Calculated properties

According to r²SCAN+U, manganese fluoride (MnF4) in Cmce has a maximum magnetic moment on an individual atom of 2.35 Bohr magnetons, a saturation magnetic polarisation J_s of 0.00 T and a ferromagnetic stabilization energy relative to the lowest competing magnetic order of -9.8 meV per magnetic atom. According to DFT-r2SCAN, Ni(OH)3·H2O in Pc has a maximum magnetic moment on an individual atom of 0.91 Bohr magnetons, a saturation magnetic polarisation J_s of 0.18 T and a ferromagnetic stabilization energy relative to the lowest competing magnetic order of 1 meV per magnetic atom. At the r²SCAN+U level, Li3V2O5 in C2/m shows a maximum magnetic moment on an individual atom of 1.44 Bohr magnetons, a saturation magnetic polarisation J_s of 0.00 T and a ferromagnetic stabilization energy relative to the lowest competing magnetic order of -21 meV per magnetic atom. According to r²SCAN+rVV10, MgMn2Bi2 in P42/nnm has a maximum magnetic moment on an individual atom of 4.30 Bohr magnetons, a saturation magnetic polarisation J_s of 0.00 T, an abs(P(E_F)) of 0.0 % and a ferromagnetic stabilization energy relative to the lowest competing magnetic order of -157 meV per magnetic atom. According to r²SCAN+U, Cr5F13 in P-1 has a maximum magnetic moment on an individual atom of 2.98 Bohr magnetons, a saturation magnetic polarisation J_s of 0.00 T and a ferromagnetic stabilization energy relative to the lowest competing magnetic order of -20 meV per magnetic atom. According to r²SCAN+U, manganese chromium oxide (Mn3CrO8) in C2/m has a maximum magnetic moment on an individual atom of 2.59 Bohr magnetons, a saturation magnetic polarisation J_s of 0.52 T and a ferromagnetic stabilization energy relative to the lowest competing magnetic order of -22 meV per magnetic atom. According to DFT-r2SCAN, USbP in P4/nmm has a maximum magnetic moment on an individual atom of 2.01 Bohr magnetons, a saturation magnetic polarisation J_s of 0.00 T, an abs(P(E_F)) of 0.0 % and a ferromagnetic stabilization energy relative to the lowest competing magnetic order of -9 meV per magnetic atom. According to r²SCAN+U, manganese fluoride (Mn3F10) in P-1 has a maximum magnetic moment on an individual atom of 3.98 Bohr magnetons, a saturation magnetic polarisation J_s of 0.74 T and a ferromagnetic stabilization energy relative to the lowest competing magnetic order of 4 meV per magnetic atom. According to r²SCAN+U, silver cobalt fluoride (AgCoF5) in C2/c has a maximum magnetic moment on an individual atom of 3.05 Bohr magnetons, a saturation magnetic polarisation J_s of 0.00 T and a ferromagnetic stabilization energy relative to the lowest competing magnetic order of -26 meV per magnetic atom. At the r²SCAN+U level, chromium tungsten chloride (CrWCl6) in P2/m shows a maximum magnetic moment on an individual atom of 2.67 Bohr magnetons and a saturation magnetic polarisation J_s of 0.00 T. According to DFT-r2SCAN, sodium copper antimonide (NaCuSb) in P63/mmc has a maximum magnetic moment on an individual atom of 0.05 Bohr magnetons, a saturation magnetic polarisation J_s of 0.03 T, an abs(P(E_F)) of 23 % and a ferromagnetic stabilization energy relative to the lowest competing magnetic order of 3 meV per magnetic atom. At the DFT-r2SCAN level, CoSbS in R3m (remark: the magnetic order is undecided) shows a maximum magnetic moment on an individual atom of 0.27 Bohr magnetons, a saturation magnetic polarisation J_s of 0.00 T, an abs(P(E_F)) of 0.0 % and a ferromagnetic stabilization energy relative to the lowest competing magnetic order of -2.3 meV per magnetic atom. According to r²SCAN+rVV10, manganese scandium sulfide (Mn2Sc7S10) in C2/m has a maximum magnetic moment on an individual atom of 4.19 Bohr magnetons and a ferromagnetic stabilization energy relative to the lowest competing magnetic order of -11 meV per magnetic atom. According to DFT-r2SCAN, Ba2PdO2F2 in I4/mmm has a maximum magnetic moment on an individual atom of 0.09 Bohr magnetons and a saturation magnetic polarisation J_s of 0.02 T. According to DFT-r2SCAN, Sr3Mn2Sb2Te2 in P-3m1 has a maximum magnetic moment on an individual atom of 4.28 Bohr magnetons, a saturation magnetic polarisation J_s of 0.00 T and a ferromagnetic stabilization energy relative to the lowest competing magnetic order of -206 meV per magnetic atom. At the DFT-r2SCAN level, rubidium niobium fluoride (Rb2NbF6) in P-3m1 shows a maximum magnetic moment on an individual atom of 0.48 Bohr magnetons and a saturation magnetic polarisation J_s of 0.00 T. At the DFT-r2SCAN level, TiTc2O6 in P42/mnm shows a maximum magnetic moment on an individual atom of 1.58 Bohr magnetons, a saturation magnetic polarisation J_s of 0.00 T and a ferromagnetic stabilization energy relative to the lowest competing magnetic order of -137 meV per magnetic atom. According to DFT-PBE, intermetallic TiV in Pm-3m has a maximum magnetic moment on an individual atom of 1.62 Bohr magnetons, a saturation magnetic polarisation J_s of 0.00 T, an abs(P(E_F)) of 0.0 % and a ferromagnetic stabilization energy relative to the lowest competing magnetic order of -109 meV per magnetic atom. At the DFT-r2SCAN level, cesium iron palladium fluoride (CsFePdF6) in Imma shows a maximum magnetic moment on an individual atom of 3.97 Bohr magnetons and a saturation magnetic polarisation J_s of 0.23 T. According to DFT-r2SCAN, intermetallic Zr4Mn5Ni3 in Amm2 has a maximum magnetic moment on an individual atom of 3.24 Bohr magnetons, a saturation magnetic polarisation J_s of 0.47 T, an abs(P(E_F)) of 8 % and a ferromagnetic stabilization energy relative to the lowest competing magnetic order of -98 meV per magnetic atom. At the DFT-r2SCAN level, potassium manganese sulfide (K2Mn5S6) in F222 shows a maximum magnetic moment on an individual atom of 4.04 Bohr magnetons and a saturation magnetic polarisation J_s of 0.18 T. According to DFT-r2SCAN, lithium iron sulfide (Li3Fe5S8) in P1 has a maximum magnetic moment on an individual atom of 3.44 Bohr magnetons, a saturation magnetic polarisation J_s of 0.11 T and a ferromagnetic stabilization energy relative to the lowest competing magnetic order of -314 meV per magnetic atom. According to DFT-r2SCAN, Li3Fe3GeAs2 in P-62m has a maximum magnetic moment on an individual atom of 2.72 Bohr magnetons, a saturation magnetic polarisation J_s of 0.00 T, an abs(P(E_F)) of 0.0 % and a ferromagnetic stabilization energy relative to the lowest competing magnetic order of -156.8 meV per magnetic atom. According to DFT-PBE, intermetallic CoPt3 in Pm-3m has a maximum magnetic moment on an individual atom of 2.12 Bohr magnetons, a saturation magnetic polarisation J_s of 0.00 T, an abs(P(E_F)) of 0.0 % and a ferromagnetic stabilization energy relative to the lowest competing magnetic order of -3 meV per magnetic atom. When it is measured, the ordered moment is 1.64 μB (L1_2 ordered, for Co, bulk, chemically ordered, polarized neutron scattering) and the saturation magnetisation is 0.377 T. According to DFT-HSE06, samarium iron thorium oxide (Sm3Fe4ThO12) in P1 (remark: 4f moments left out) has a maximum magnetic moment on an individual atom of 3.96 Bohr magnetons, a saturation magnetic polarisation J_s of 0.05 T and a ferromagnetic stabilization energy relative to the lowest competing magnetic order of -152 meV per magnetic atom. At the DFT-PBE level, gallium molybdenum selenide (GaMo4Se8) in R3m shows a maximum magnetic moment on an individual atom of 0.19 Bohr magnetons, a saturation magnetic polarisation J_s of 0.04 T and a ferromagnetic stabilization energy relative to the lowest competing magnetic order of 1 meV per magnetic atom. At the r²SCAN+U level, iron tantalum oxide (FeTaO4) in P2/c shows a maximum magnetic moment on an individual atom of 4.02 Bohr magnetons, a saturation magnetic polarisation J_s of 0.00 T and a ferromagnetic stabilization energy relative to the lowest competing magnetic order of -16 meV per magnetic atom. In experiments on FeTaO4 (P42/mnm), the ordered moment is 2.96 μB (for Fe, 77 K). At the DFT-r2SCAN level, intermetallic VFeCo2 in Fm-3m shows a maximum magnetic moment on an individual atom of 3.13 Bohr magnetons, a saturation magnetic polarisation J_s of 1.64 T, an abs(P(E_F)) of 41 % and a ferromagnetic stabilization energy relative to the lowest competing magnetic order of 119 meV per magnetic atom. According to DFT-r2SCAN, zirconium manganese phosphide (ZrMn4P2) in P42/mnm has a maximum magnetic moment on an individual atom of 2.45 Bohr magnetons, a saturation magnetic polarisation J_s of 0.00 T, an abs(P(E_F)) of 0.0 % and a ferromagnetic stabilization energy relative to the lowest competing magnetic order of -112 meV per magnetic atom. According to DFT-r2SCAN, intermetallic Mn8Ni5Rh3 in Pm-3m has a maximum magnetic moment on an individual atom of 3.77 Bohr magnetons, a saturation magnetic polarisation J_s of 2.07 T, an abs(P(E_F)) of 82 % and a ferromagnetic stabilization energy relative to the lowest competing magnetic order of 111 meV per magnetic atom. At the DFT-PBEsol level, intermetallic Ta2Cr3Fe in R-3m shows a maximum magnetic moment on an individual atom of 0.82 Bohr magnetons, a saturation magnetic polarisation J_s of 0.19 T, an abs(P(E_F)) of 27 % and a ferromagnetic stabilization energy relative to the lowest competing magnetic order of 7 meV per magnetic atom. According to DFT-r2SCAN, Cs4CoO2I in Immm has a maximum magnetic moment on an individual atom of 2.02 Bohr magnetons, a saturation magnetic polarisation J_s of 0.00 T, an abs(P(E_F)) of 0.0 % and a ferromagnetic stabilization energy relative to the lowest competing magnetic order of -22 meV per magnetic atom.